HSE06 (partly with r2SCAN force constants) + T-matrix and Boltzmann transport gives an Au substitutional (Au_Ge) in Ge (N_defect = 1e20 cm^-3, charge state -1, free-carrier scattering omitted) (remark: the same calculation in r2SCAN missed its lab check on dopants that give free carriers; rough, as its electronic state depends on the k-points; the force constants are rough) a lattice thermal conductivity at 300 K (free paths limited by boundaries to 20 nm) of 5.81 W/(m K), a lattice thermal conductivity at 300 K (free paths limited by boundaries to 100 nm) of 9.63 W/(m K) and a lattice thermal conductivity at 300 K (free paths limited by boundaries to 1000 nm) of 13.4 W/(m K). r2SCAN + T-matrix and Boltzmann transport gives a vacancy on As's site in c-BAs (N_defect = 1e20 cm^-3, charge state +1, free-carrier scattering omitted) (remark: this method missed its lab check on dopants that give free carriers; a lower structure may have been missed; this charge state may not be the stable one) a lattice thermal conductivity at 300 K (free paths limited by boundaries to 20 nm) of 15.4 W/(m K), a lattice thermal conductivity at 300 K (free paths limited by boundaries to 100 nm) of 31.9 W/(m K) and a lattice thermal conductivity at 300 K (free paths limited by boundaries to 1000 nm) of 51.5 W/(m K). HSE06 (partly with r2SCAN force constants) + T-matrix and Boltzmann transport predicts that O on N's site in wurtzite AlN [P63mc] (charge +1, no free-carrier scattering, 1e20 defects/cm³, averaged over directions) (remark: the same calculation in r2SCAN missed its lab check on dopants that give free carriers; the defect's scattering is probably a little low) has a lattice thermal conductivity at 300 K (free paths limited by boundaries to 20 nm) of 33.9 W/(m K), a lattice thermal conductivity at 300 K (free paths limited by boundaries to 100 nm) of 88.1 W/(m K) and a lattice thermal conductivity at 300 K (free paths limited by boundaries to 1000 nm) of 188 W/(m K). r2SCAN + T-matrix and Boltzmann transport gives Y on In's site in ZnInGaO4 [R3m] (ordered model, neutral, averaged over directions) (remark: this method missed its lab check; the real, disordered material conducts heat much less well) a lattice thermal conductivity at 300 K (1e17 defects/cm³) of 24.8 W/(m K), a lattice thermal conductivity at 300 K (1e18 defects/cm³) of 24.8 W/(m K), a lattice thermal conductivity at 300 K (1e19 defects/cm³) of 24.7 W/(m K), a lattice thermal conductivity at 300 K (1e20 defects/cm³) of 24.2 W/(m K) and a lattice thermal conductivity at 300 K (1e21 defects/cm³) of 20.7 W/(m K). PBEsol (partly with r2SCAN force constants) + T-matrix and Boltzmann transport gives substitutional As on the N site (As_N) in β-Si₃N₄ (N(6h) site, q = +2, off-site As resembling a vacancy-interstitial pair, without phonon-electron scattering, defect concentration 1×10²⁰ cm⁻³, directionally averaged) (remark: the same calculation in r2SCAN missed its lab check on dopants that give free carriers; the defect's scattering is probably a little low; this method makes the pure crystal's conductivity far too high) a lattice thermal conductivity at 300 K (with only the defect's force-constant change) of 53.1 W/(m K). PBEsol (partly with r2SCAN force constants) + T-matrix and Boltzmann transport gives substitutional Al on the Si site (Al_Si) in 4H-SiC (4H phase, 1×10²⁰ cm⁻³ defects on Si h sites, charge state -1, without free-carrier scattering, orientationally averaged) (remark: the same calculation in r2SCAN missed its lab check on dopants that give free carriers; the defect's scattering is probably a little low) a lattice thermal conductivity at 300 K (free paths limited by boundaries to 20 nm) of 30.0 W/(m K), a lattice thermal conductivity at 300 K (free paths limited by boundaries to 100 nm) of 82.1 W/(m K) and a lattice thermal conductivity at 300 K (free paths limited by boundaries to 1000 nm) of 200 W/(m K). r2SCAN + T-matrix and Boltzmann transport predicts that interstitial N in diamond cubic Si [Fd-3m] (charge +1, no free-carrier scattering, 1e20 defects/cm³) (remark: this method missed its lab check on dopants that give free carriers; rough, as an atom is too loosely held to be harmonic) has a lattice thermal conductivity at 300 K (with only the defect's force-constant change, as if it had no mass) of 73.8 W/(m K). r2SCAN + T-matrix and Boltzmann transport gives As on Ga's site in zinc-blende GaP [F-43m] (neutral, 1e20 defects/cm³) (remark: this method missed its lab check) a lattice thermal conductivity at 300 K (free paths limited by boundaries to 20 nm) of 5.77 W/(m K), a lattice thermal conductivity at 300 K (free paths limited by boundaries to 100 nm) of 10.9 W/(m K) and a lattice thermal conductivity at 300 K (free paths limited by boundaries to 1000 nm) of 16.5 W/(m K). PBEsol (partly with r2SCAN force constants) + T-matrix and Boltzmann transport gives substitutional Cr on the Ga site (Cr_Ga) in GaN (1 × 10^20 defects per cm^3, each with charge +1 and 2 unpaired electrons, no phonon scattering by free carriers) (remark: the same calculation in r2SCAN missed its lab check on dopants that give free carriers; the defect's scattering is probably a little low; leaves out scattering by the defect's spin or reorientation; the change in the bonds probably reaches beyond the atoms calculated; from a small supercell, whose images affect the defect strongly) a lattice thermal conductivity at 300 K (perpendicular to c) of 178 W/(m K) and a lattice thermal conductivity at 300 K (along c) of 173 W/(m K). PBEsol (partly with r2SCAN force constants) + T-matrix and Boltzmann transport predicts that Al on Mg's site in MgO [Fm-3m] (charge +1, no free-carrier scattering, 1e20 defects/cm³) (remark: the same calculation in r2SCAN missed its lab check on dopants that give free carriers; the defect's scattering is probably a little low) has a lattice thermal conductivity at 300 K (free paths limited by boundaries to 20 nm) of 18.6 W/(m K), a lattice thermal conductivity at 300 K (free paths limited by boundaries to 100 nm) of 30.4 W/(m K) and a lattice thermal conductivity at 300 K (free paths limited by boundaries to 1000 nm) of 41.1 W/(m K). r2SCAN + T-matrix and Boltzmann transport predicts that substitutional Fe on the Ga site (Fe_Ga) in monoclinic Ga₂O₃ (octahedral Ga site, neutral, 5 unpaired electrons, 1e20 defects/cm³, axes b < c < a) (remark: this method missed its lab check; leaves out scattering by the defect's spin or reorientation; the change in the bonds probably reaches beyond the atoms calculated) has a lattice thermal conductivity at 300 K (along a) of 14.2 W/(m K), a lattice thermal conductivity at 300 K (along b) of 23.2 W/(m K) and a lattice thermal conductivity at 300 K (perpendicular to a and b) of 18.4 W/(m K). PBEsol (partly with r2SCAN force constants) + T-matrix and Boltzmann transport gives substitutional W on the Al site (W_Al) in zinc-blende AlP (1 × 10^20 defects per cm^3, each with charge +1 and 2 unpaired electrons, no phonon scattering by free carriers) (remark: the same calculation in r2SCAN missed its lab check on dopants that give free carriers; the defect's scattering is probably a little low; leaves out scattering by the defect's spin or reorientation) a lattice thermal conductivity at 300 K (with only the defect's force-constant change) of 65.8 W/(m K). r2SCAN + T-matrix and Boltzmann transport gives a Sn substitutional (Sn_C) in cubic diamond (C) (neutral defects at 1e20 cm⁻³) (remark: this method missed its lab check) a lattice thermal conductivity at 300 K (free paths limited by boundaries to 20 nm) of 61.5 W/(m K), a lattice thermal conductivity at 300 K (free paths limited by boundaries to 100 nm) of 161 W/(m K) and a lattice thermal conductivity at 300 K (free paths limited by boundaries to 1000 nm) of 286 W/(m K). r2SCAN + T-matrix and Boltzmann transport gives Si in an interstitial position (Siᵢ) in GaAs (defects of charge +2, ignoring scattering from mobile carriers) (remark: this method missed its lab check on dopants that give free carriers; the defect's scattering is probably a little low) a lattice thermal conductivity at 300 K (1e17 defects/cm³) of 42.5 W/(m K), a lattice thermal conductivity at 300 K (1e18 defects/cm³) of 42.1 W/(m K), a lattice thermal conductivity at 300 K (1e19 defects/cm³) of 39.1 W/(m K), a lattice thermal conductivity at 300 K (1e20 defects/cm³) of 27.5 W/(m K) and a lattice thermal conductivity at 300 K (1e21 defects/cm³) of 14.0 W/(m K). r2SCAN + T-matrix and Boltzmann transport gives substitutional Mo on the Hf site (Mo_Hf) in baddeleyite-type HfO₂ (q = +2, defect density 1×10²⁰ cm⁻³, without phonon-carrier scattering, orientational average) (remark: this method missed its lab check on dopants that give free carriers; the defect's scattering is probably a little low; the host's anharmonic force constants fit less well than usual) a lattice thermal conductivity at 300 K (with only the defect's force-constant change) of 11.7 W/(m K). PBEsol (partly with r2SCAN force constants) + T-matrix and Boltzmann transport gives substitutional Sn on the Zr site (Sn_Zr) in monoclinic ZrO₂ (direction-averaged, at a neutral defect density of 1e20 cm^-3) (remark: the same calculation in r2SCAN missed its lab check; the host's anharmonic force constants fit less well than usual) a lattice thermal conductivity at 300 K (with only the defect's mass change) of 10.6 W/(m K) and a lattice thermal conductivity at 300 K (with only the defect's force-constant change) of 10.3 W/(m K).